Computed values

rev-vdW-DF2//r²SCAN+rVV10 predicts that the reaction H(surface) + 1/2 Br2(g) → Br(surface) + 1/2 H2(g) on diamond(100)-(2×1), with one H on each dimer atom, after replacing 1.0 H per nm² by Br (1.01 nm² cell) (remark: r2SCAN+rVV10 missed its lab check on metals) has an avg. reaction energy, zero to current coverage of 0.04 eV.
RPBE//r²SCAN+rVV10 gives the reaction 1/2 H2(g) → H(surface) on Co(0001) surface carrying 28.5 adsorbed hydrogen atoms per nm², with no termination before adsorption (0.63 nm² cell) (remark: r2SCAN+rVV10 missed its lab check; a lower structure may exist; its electronic state is in doubt) an avg. reaction energy, zero to current coverage of -0.10 eV and an average reaction energy from 19.0 per nm² to this coverage of 0.31 eV.
r²SCAN+rVV10 predicts that the reaction O(g) → O(surface) on clean CoSi2(111) (Si-Co-Si trilayer at the surface) after uptake of 3.6 O/nm² (1.10 nm² cell) (remark: not checked against measurements; a rebuilt layer, which a real surface needn't reach) has an avg. reaction energy, zero to current coverage of -6.52 eV.
rev-vdW-DF2//r²SCAN+rVV10 gives the reaction 1/2 Cl2(g) → Cl(surface) on Au(111) surface carrying 20.6 adsorbed chlorine atoms per nm², with no termination before adsorption (0.87 nm² cell) (remark: r2SCAN+rVV10 missed its lab check; a lower structure may exist; a rebuilt layer, which a real surface needn't reach) an avg. reaction energy, zero to current coverage of -0.62 eV and an average reaction energy from 13.7 per nm² to this coverage of -0.40 eV.
r²SCAN+rVV10 gives the reaction O(surface) + F2(g) → 2 F(surface) + 1/2 O2(g) on fluorinated monoclinic HfO2(001), with 7.6 bridging F per nm², after replacing 3.8 O per nm² by 2 F each (1.05 nm² cell) (remark: not checked against measurements; the starting surface has a lower form) an avg. reaction energy, zero to current coverage of -5.00 eV.
RPBE//r²SCAN+rVV10 predicts that the reaction NH2(surface) + HF(g) → F(surface) + NH3(g) on GaN(10-10), with one NH2 on each top Ga and one H on each top N, after replacing 6.1 NH2 per nm² by F (0.99 nm² cell) (remark: not checked against measurements) has an avg. reaction energy, zero to current coverage of -0.84 eV and an average reaction energy from 4.1 per nm² to this coverage of -0.54 eV.
HSE06//r²SCAN+rVV10 gives the reaction HBr(g) → HBr(surface, split or whole) on initially bare 4H-SiC(11-20) after adsorption of 3.7 HBr per nm² (1.07 nm² cell) (remark: r2SCAN+rVV10 missed its lab check on metals) an avg. reaction energy, zero to current coverage of -3.29 eV and an average reaction energy from 0.9 per nm² to this coverage of -3.33 eV.
RPBE//r²SCAN+rVV10 gives the reaction NH3(g) → N(surface) + 3/2 H2(g) on Rh(111) surface carrying 1.3 adsorbed nitrogen atoms per nm², with no termination before adsorption (0.75 nm² cell) (remark: r2SCAN+rVV10 missed its lab check; its electronic state is in doubt; r2SCAN+rVV10's magnetism here may be an artefact) an avg. reaction energy, zero to current coverage of 0.78 eV.
rev-vdW-DF2//r²SCAN+rVV10 gives the reaction NH2(surface) + HCl(g) → Cl(surface) + NH3(g) on β-Si3N4(10-10) with surface densities of 4.5 nm⁻² NH2 and 4.5 nm⁻² NH, following replacement of 1.5 nm⁻² NH2 with Cl (1.32 nm² cell) (remark: not checked against measurements) an avg. reaction energy, zero to current coverage of -0.29 eV and an average reaction energy from 0.8 per nm² to this coverage of -0.23 eV.
rev-vdW-DF2//r²SCAN+rVV10 gives the reaction HCl(g) → HCl(surface, split or whole) on SrTiO3(001) (tetragonal, SrO-terminated), bare before adsorption of 7.4 HCl per nm² (1.21 nm² cell) (remark: not checked against measurements; a rebuilt layer, which a real surface needn't reach) an avg. reaction energy, zero to current coverage of -1.78 eV and an average reaction energy from 5.0 per nm² to this coverage of -1.30 eV.
rev-vdW-DF2//r²SCAN+rVV10 gives the reaction O(surface) + H2S(g) → S(surface) + H2O(g) on anatase TiO2(001), initially bare, in which S has replaced 5.5 O nm⁻² (1.28 nm² cell) (remark: not checked against measurements; the starting surface has a lower form) an average reaction energy from 3.1 per nm² to this coverage of 0.07 eV.
r²SCAN+rVV10 predicts that the reaction O(surface) + H2S(g) → S(surface) + H2O(g) on initially bare rutile SnO2(110), after replacing 4.7 O per nm² by S (1.29 nm² cell) (remark: not checked against measurements; sensitive to the slab's thickness) has an avg. reaction energy, zero to current coverage of -0.54 eV and an average reaction energy from 3.1 per nm² to this coverage of -0.52 eV.
r²SCAN+rVV10 gives the reaction F(g) → F(surface) on bare GaAs(110) following fluorine adsorption, 3.0 × 10¹⁴ cm⁻² F added (1.35 nm² cell) (remark: this method missed its lab check on metals; a rebuilt layer, which a real surface needn't reach) an avg. reaction energy, zero to current coverage of -4.50 eV.
rev-vdW-DF2//r²SCAN+rVV10 predicts that the reaction F(g) → F(surface) on Si(111) slab with F surface coverage of 11.7 atoms per square nanometre, built from the bare (2×2) surface with adatoms and rest atoms (1.53 nm² cell) (remark: r2SCAN+rVV10 missed its lab check on metals; a rebuilt layer, which a real surface needn't reach) has an avg. reaction energy, zero to current coverage of -5.61 eV.
RPBE//r²SCAN+rVV10 gives the reaction O(surface) + 2 HCl(g) → 2 Cl(surface) + H2O(g) on Cl-substituted rutile GeO2(110) (initially bare, 2.8 O/nm² replaced, 2 Cl per O) (1.07 nm² cell) (remark: not checked against measurements; sensitive to the slab's thickness) an avg. reaction energy, zero to current coverage of -0.24 eV and an average reaction energy from 1.9 per nm² to this coverage of 0.12 eV.
r²SCAN+rVV10 gives the reaction 1/2 Cl2(g) → Cl(surface) on initially bare Pd(111), after adsorbing 1.3 Cl per nm² (0.79 nm² cell) (remark: this method missed its lab check; its electronic state is in doubt; r2SCAN+rVV10's magnetism here may be an artefact) an avg. reaction energy, zero to current coverage of -2.13 eV.
r²SCAN+rVV10 predicts that the reaction F(g) → F(surface) on Ag(100) surface carrying 12.0 adsorbed fluorine atoms per nm², with no termination before adsorption (1.33 nm² cell) (remark: this method missed its lab check; a rebuilt layer, which a real surface needn't reach) has an avg. reaction energy, zero to current coverage of -3.58 eV.
rev-vdW-DF2//r²SCAN+rVV10 gives the reaction HBr(g) → HBr(surface, split or whole) on originally bare (1-102) face of alpha-Al2O3 after uptake of 0.8 HBr molecules per square nanometer (1.22 nm² cell) (remark: not checked against measurements) an avg. reaction energy, zero to current coverage of -1.85 eV.
rev-vdW-DF2//r²SCAN+rVV10 predicts that the reaction N(surface) + 3 HCl(g) → 3 Cl(surface) + NH3(g) on initially bare NbN(100) after substitution of 2.6 N per nm², each by 3 Cl (0.78 nm² cell) (remark: not checked against measurements) has an avg. reaction energy, zero to current coverage of -3.19 eV and an average reaction energy from 1.3 per nm² to this coverage of -2.88 eV.
RPBE//r²SCAN+rVV10 gives the reaction HCl(g) → HCl(surface, split or whole) on initially bare hexagonal La2O3(0001) after adsorption of 5.8 HCl per nm² (1.20 nm² cell) (remark: not checked against measurements; a rebuilt layer, which a real surface needn't reach) an avg. reaction energy, zero to current coverage of -1.42 eV and an average reaction energy from 3.3 per nm² to this coverage of -1.41 eV.
rev-vdW-DF2//r²SCAN+rVV10 predicts that the reaction HF(g) → HF(surface, split or whole) on initially bare WO3(001) (monoclinic phase) + 3.7 HF/nm² adsorbed (1.08 nm² cell) (remark: not checked against measurements) has an avg. reaction energy, zero to current coverage of -0.85 eV and an average reaction energy from 2.8 per nm² to this coverage of -0.88 eV.
rev-vdW-DF2//r²SCAN+rVV10 predicts that the reaction 1/2 F2(g) → F(surface) on bare HfN(100) following fluorine adsorption, 19.6 × 10¹⁴ cm⁻² F added (0.81 nm² cell) (remark: not checked against measurements; a rebuilt layer, which a real surface needn't reach; the slab may be too thin) has an avg. reaction energy, zero to current coverage of -4.49 eV and an average reaction energy from 14.7 per nm² to this coverage of -4.03 eV.
r²SCAN+rVV10 predicts that the reaction HCl(g) → Cl(surface) + 1/2 H2(g) on bare AlN(10-10) following chlorine adsorption, 13.0 × 10¹⁴ cm⁻² Cl added (0.93 nm² cell) (remark: not checked against measurements; a rebuilt layer, which a real surface needn't reach) has an avg. reaction energy, zero to current coverage of -0.46 eV.
RPBE//r²SCAN+rVV10 predicts that the reaction O(g) → O(surface) on Ir(111) surface carrying 5.2 adsorbed oxygen atoms per nm², with no termination before adsorption (0.76 nm² cell) (remark: r2SCAN+rVV10 missed its lab check) has an avg. reaction energy, zero to current coverage of -4.23 eV.
RPBE//r²SCAN+rVV10 gives the reaction I(g) → I(surface) on rearranged bare C54-TiSi2(001) carrying 7.7 adsorbed I per nm² (1.57 nm² cell) (remark: not checked against measurements; a rebuilt layer, which a real surface needn't reach) an avg. reaction energy, zero to current coverage of -1.97 eV.
RPBE//r²SCAN+rVV10 gives the reaction HCl(g) → HCl(surface, split or whole) on HCl/hydroxylated m-ZrO2(-111), θ(HCl) = 0.8 nm⁻², bridging OH before adsorption 4.5 nm⁻² (1.33 nm² cell) (remark: not checked against measurements; a rebuilt layer, which a real surface needn't reach) an avg. reaction energy, zero to current coverage of -1.20 eV.
rev-vdW-DF2//r²SCAN+rVV10 predicts that the reaction 1/2 Cl2(g) → Cl(surface) on bare ZrN(100) following chlorine adsorption, 4.8 × 10¹⁴ cm⁻² Cl added (0.84 nm² cell) (remark: not checked against measurements) has an avg. reaction energy, zero to current coverage of -2.93 eV and an average reaction energy from 2.4 per nm² to this coverage of -2.81 eV.
r²SCAN+rVV10 predicts that the reaction H2O(g) → O(surface) + H2(g) on Ta(110) surface carrying 3.3 adsorbed oxygen atoms per nm², with no termination before adsorption (0.92 nm² cell) (remark: this method missed its lab check) has an avg. reaction energy, zero to current coverage of -2.95 eV.
r²SCAN+rVV10 predicts that the reaction HBr(g) → Br(surface) + 1/2 H2(g) on bare InP(110) following bromine adsorption, 12.2 × 10¹⁴ cm⁻² Br added (1.47 nm² cell) (remark: this method missed its lab check on metals; a rebuilt layer, which a real surface needn't reach) has an avg. reaction energy, zero to current coverage of -0.90 eV.
RPBE//r²SCAN+rVV10 predicts that the reaction HI(g) → I(surface) + 1/2 H2(g) on initially bare Ru(0001), after adsorbing 7.9 I per nm² (0.76 nm² cell) (remark: r2SCAN+rVV10 missed its lab check) has an avg. reaction energy, zero to current coverage of -0.90 eV.
rev-vdW-DF2//r²SCAN+rVV10 gives the reaction OH(surface) + HF(g) → F(surface) + H2O(g) on MgO(111) (hydroxylated, initial bridging OH: 13.1 nm⁻², OH replaced by F: 9.8 nm⁻²) (0.92 nm² cell) (remark: not checked against measurements) an avg. reaction energy, zero to current coverage of -0.74 eV and an average reaction energy from 6.6 per nm² to this coverage of -0.58 eV.
r²SCAN+rVV10 predicts that the reaction 1/2 O2(g) → O(surface) on initially clean cubic TaN(100) after adsorption of 10.4 O atoms per nm² (0.77 nm² cell) (remark: not checked against measurements; a lower structure may exist; a rebuilt layer, which a real surface needn't reach; r2SCAN+rVV10's magnetism here may be an artefact; the slab may be too thin; the starting surface has a lower form) has an avg. reaction energy, zero to current coverage of -4.56 eV and an average reaction energy from 7.8 per nm² to this coverage of -5.01 eV.